MACE-MPA-0 (machine-learned potential) run on Ag2Cu in P4/mmm, neutral N interstitial (N_i), Ag-rich case, periodic cell with 24 atoms finished: formation energy = 1.84 eV
DFT-HSE06 run on AuSb in Pnma finished: density of states within about 0.4 eV of the Fermi level = 0.311 states/eV per atom